monoclinic HfO2(001)/amorphous SiO2 stack, Hf atom (bonded to 5 O at 1.95 to 2.12 Å; 2.1 Å from the defect's centre; 1.7 Å into the monoclinic HfO2 from the interface) at an O vacancy (charge +2; 0.8 Å into the monoclinic HfO2 from the interface) in a stack; PBEsol ΔSCF on HSE06 geometries (remark: atoms' shifts narrowly missed their lab check; one small model of the interface; the frozen core made Hf's shifts 21% too large in test molecules); final-state contribution to the Hf 4f core-level shift relative to the average line inside defect-free monoclinic HfO2 0.09 eV
β-Si3N4(0001) with 6.0 NH2 and 6.0 NH per nm², C atom (in C6H14O3V; bonded to H, O and 2 C; one of 2 alike) of the adsorbed product of the step N-H* + VO(OiPr)3 → N-VO(OiPr)2* + iPrOH, coverage 0.67 per nm²; r²SCAN+rVV10 (remark: the product may have lower forms); d(C–H) 1.10 angstrom; d(C–O) 1.43 angstrom; C-C bond distance 1.52 angstrom; z coordinate relative to the highest non-hydrogen atom of the slab without adsorbate 2.6 angstrom
HZO in Pc, complex of a lanthanum dopant on a zirconium site and a lanthanum dopant on a zirconium site (La_Zr–La_Zr), polar orthorhombic phase, Hf and Zr in alternate (001) planes, charge -1, spin 1/2, about C1 symmetry, nucleus: Hf with 7 O at 1.98 to 2.30 Å, 3.97 Å from the atom with the most spin; r²SCAN on HSE06 geometries (remark: this charge is never the stable one; the isotropic part lacks core polarization); ¹⁷⁷Hf Fermi contact hyperfine interaction 12.1 MHz; dipolar ¹⁷⁷Hf hyperfine coupling constant T (A∥ = a_iso + 2T) 4.95 MHz
interstitial oxygen in amorphous indium gallium zinc oxide (In:Ga:Zn = 3:2:1), site hosting a peroxide anion at net defect charge 0, cation–O distances 1.88 Å (Ga) and 2.26 Å (In) for one atom, 2.10 and 2.24 Å (both In) for the other; DD-PBE0 (remark: a learned potential made the glass; not checked against measurements, and a related check on crystals missed; one site in one model); (0/-2) thermodynamic transition level below the conduction band edge 1.23 eV; (0/-2) thermodynamic transition level above the valence band edge 2.05 eV
Sn diffusion along the Σ5 (310)[001] symmetric tilt grain boundary in fcc Rh; DFT (r2SCAN) (remark: this method missed its lab check; may depend on the cell's width); Em of the Sn interstitial/interstitialcy along [1-30] 0.93 eV
Al(N(CH3)2)3 adsorbed on Al-terminated RuAl(100) precovered with 1.9 (EtCp) per nm², 1.61 nm² cell; RPBE//rev-vdW-DF2 (remark: the same calculation in rev-vdW-DF2 missed its lab check on clean surfaces; the layer rearranges into a higher form than its reference, and a lower one may exist; the layer has a lower arrangement that the search missed; the search may have missed a lower arrangement of the layer); ΔE_ads (negative for stable adsorption) 0.86 eV; shift in adsorption energy vs. the clean surface (positive if weaker) 2.01 eV
polar orthorhombic (Pca21) Hf0.5Zr0.5O2 with Ho on 18.8% of the cation sites and compensating vacancies on 4.69% of the O sites, stress-free, one quasi-random Hf13Zr13Ho6O61 cell; hybrid DFT (HSE06) (remark: not checked against measurements; the polar phase is strongly distorted; a more distorted form of the stress-free polar phase is lower); lattice parameter a 5.248 angstrom; unit-cell parameter b 5.132 angstrom; unit-cell parameter c 5.143 angstrom
diamond cubic silicon in Fd-3m, complex of gallium at a substitutional site and interstitial chromium (Ga_Si–Cr_i), total spin moment of 4 μB in the +1 charge state and 5 μB in the 0 charge state; HISS (remark: this method missed its lab check); (+1/0) thermodynamic transition level above the valence band edge 0.38 eV; (+1/0) thermodynamic transition level below the conduction band edge 1.04 eV
interstitial H in amorphous In-Mg-O with an In/Mg atomic ratio of 5/1, avg. over sites; DD-PBE0 + transition-state theory with r²SCAN prefactors (remark: a learned potential made the glass; not checked against measurements; leaves out hops that are too fast for the theory, which lowers the mean); order of magnitude (log10) of the per-second rate at which the proton moves to another O by its lowest-barrier hop at 400 °C, charge state +1 8.8
(101) surface of α-cristobalite SiO2 with a single-silanol density of 4.9 nm⁻², C atom (in C5H14OSbSiTe; bonded to 3 H and Si; one of 3 alike) of the adsorbed product of the step O-Sb(OEt)2* + Te(SiMe3)2 → O-Sb(OEt)(Te(SiMe3))* + SiMe3(OEt) (earlier: Sb(OEt)3 binds at O-H and loses OEt as EtOH), coverage 0.61 × 10¹⁴ cm⁻²; PBEsol ΔSCF on r²SCAN+rVV10 geometries (remark: not checked against measurements; the product may have lower forms; less sure, as electrons probably drifted into a level that the hole pulls down); core-level C 1s binding-energy shift (relative to C bonded to 3 H and Si in gaseous Te(SiMe3)2) -0.03 eV
thermal atomic layer deposition of molybdenum on Mo(111) from alternating pulses of MoO2(acac)2 and H2O, doses: 10 Pa for 2 s then 100 Pa for 10 s, with 5 s purges, acac: acetylacetonate; a mean-field microkinetic model on RPBE//rev-vdW-DF2 (worse than guessing on published processes) (remark: this model missed its lab check; the precursor already loosens a ligand as it lands; the model has no sink for the precursor's carbon, so any that stays limits growth; a real surface may go on oxidising; saturation is unsure, as dense layers rebuild the surface; etching, with solid Mo4O11 favoured; that may be false, as this functional puts deposition too far uphill; etching may be this functional's error); net Mo loading per cycle at T = 400 °C -3.3 atoms/nm²
polar orthorhombic ZrO2 (S.G. 29, Pca21), 1.56% O site vacancies, uncompensated, film normal (001), +2% biaxial strain, Zr32O63 supercell, collective polarization reversal through Pbcm (No. 57), oxygen crossing the cation planes; HSE06 on r²SCAN+rVV10 geometries; calculated energy gap (at the transition state) 2.3 eV
α-Ga2O3 (R-3c) with Hf on 1.56% of the Ga sites (6.5×10²⁰ cm⁻³), periodic array of neutral dopants, at the undoped r2SCAN lattice, no spin-orbit coupling; LAK on r²SCAN geometries (remark: not checked against measurements); ratio of doped to pristine band group velocity at the Fermi level, with supercell folding corrected for 0.99; spectral weight retained by the unfolded band at EF 99 %; proportion of the band's wavefunction weight on Hf sites at E = EF 0.3 %; projected weight of the undoped band on the atom to be replaced, at the Fermi surface 0.9 %
2H-tungsten diselenide, phosphorus dopant on a selenium site (P_Se), 2H polytype, at the measured lattice, charge 0, C3v symmetry, local vibrational mode: the 2nd highest of 2, mainly a stretch of W-P, degenerate; DFT (r2SCAN); harm. freq. 355 cm-1
one NH3 molecule on free-standing monolayer h-BN with a 13-atom hole (the three rings about one B) whose 9 rim atoms each carry one H; rev-vdW-DF2 on r²SCAN+rVV10 geometries (remark: r2SCAN+rVV10 missed its lab check on the few such cases measured; partly strain, at r2SCAN+rVV10's lattice constant); diffusion barrier through the sheet, starting from the physisorption site 0.048 eV
corundum (alumina), complex of a lanthanum dopant on an aluminum site and interstitial hydrogen (La_Al–H_i), charge 0, spin 1/2, about C1 symmetry, nucleus: Al with 6 O at 1.86 to 1.98 Å and 1 H at 1.90 Å, 1.9 Å from the atom with the most spin; PBEsol on HSE06 geometries (remark: this charge is never the stable one); aluminum-27 nuclear quadrupole coupling eQV_zz/h 2.11 MHz; local spin population from Voronoi analysis 0.007 electrons
As dangling bond backed by one each of As, Ga and In, with a SH group added, near the interface of Al2O3 on As-terminated In0.5Ga0.5As(001), in In0.5Ga0.5As, 1.3 Å from the lower As-terminated In0.5Ga0.5As(001)/Al2O3 interface (no. 2); DFT (r2SCAN) (remark: one site in one model; the site was built around H, so may be tight; a lower structure may be missing; the passivant doesn't stay bonded at the defect; the defect moves or rebonds away from this site; its depth differs with its charge; not checked against measurements); SH binding energy (positive = bound) vs. the free radical, charge state -1 before and after 1.39 eV
distorted, bare (100) slab of cubic TaN, Ru atom (bonded to 4 O, and to N of the surface) of intact adsorbed RuO4, coverage 0.65 × 10¹⁴ cm⁻²; RPBE ΔSCF on r²SCAN+rVV10 geometries (remark: not checked against measurements; the thin slab distorts; the surface is metastable, as it has a lower form; partly dissociated, with a bond stretched by over 18%; may be in another magnetic state; the slab is probably too thin, so it may be 0.4 eV off; a bond of the surface opens; less sure for a transition metal in a compound); EB(Ru 3d5/2) + Φ(adsorbate-free surface) − EB(Ru 3d5/2 of Ru bonded to 4 O in gas-phase RuO4) -12.08 eV
bare Si0.5Ge0.5(100), with buckled dimers (p(2×2)), C atom (bonded to 3 H and N; one of 4 alike) of intact adsorbed SiMe2(NMe2)2, coverage 0.82 per nm²; HSE06 ΔSCF on r²SCAN+rVV10 geometries (remark: not checked against measurements; one random arrangement of the alloy; at best metastable, as a reacted form is lower); C 1s binding energy shift relative to C bonded to 3 H and one N in gas-phase SiMe2(NMe2)2 0.78 eV
amorphous oxide with a metal composition of In:Ga:Zn = 1:1:4, Ga atom (bonded to 4 O and 1 H; to 5 O without the defect; 1.88 Å from the defect) at an O vacancy holding one H (charge +1; as H on metal; the missing O was bonded to 2 Ga and 2 Zn; nearest metals Ga at 1.8 Å, Ga at 1.9 Å, Zn at 2.5 Å, Zn at 2.7 Å and Zn at 3.3 Å); DFT (r2SCAN) (remark: such values missed their lab check; a learned potential made the glass; includes a lasting rearrangement of the glass); gallium-71 quadrupolar coupling C_Q 17.0 MHz; electric field gradient asymmetry parameter 0.41
decomposition of SiHCl3* to SiCl3* + H* over silicon-terminated Mo3Si(110) with preadsorbed iodine (5.9 atoms/nm²), periodic surface cell of 1.35 square nanometres; RPBE//rev-vdW-DF2 (remark: the barrier may be too high, as the path starts above the reactants' lowest state; the layer rearranges into a higher form than its reference, and a lower one may exist; it binds differently on the clean surface; the clean surface's value is doubtful); ΔEa,app (covered − clean), with gas-phase reference states 2.59 eV
non-polar orthorhombic (Pbcn) HfO2 with Ba on 3.12% of the cation sites and Nb on 6.25% of the cation sites, stress-free, one quasi-random Hf29Nb2BaO64 cell; r²SCAN+rVV10; ECN of O 2.8; mean bond length of oxygen atoms 2.076 angstrom
an adlayer of OH on Ir(100), 1.19 nm² cell; rev-vdW-DF2; eΦ at an adsorbate coverage of 0.8 per nm² 5.65 eV; average Bader charge per adsorbate at a coverage of 0.8 nm⁻² -0.40 e; eΦ at an adsorbate coverage of 5.0 per nm² 4.91 eV; average Bader charge per adsorbate at a coverage of 5.0 nm⁻² -0.42 e; eΦ at an adsorbate coverage of 6.7 per nm² 4.62 eV; average Bader charge per adsorbate at a coverage of 6.7 nm⁻² -0.42 e
Mo(CO)6 on GaN(0001) terminated by a 3:1 mix of NH2 and NH3 on the top Ga atoms, molecular adsorption, coverage 0.95 nm⁻²; rev-vdW-DF2//r²SCAN+rVV10 (remark: not checked against measurements; the slab has an unscreened polarization field); binding energy to the surface (negative if bound) -0.35 eV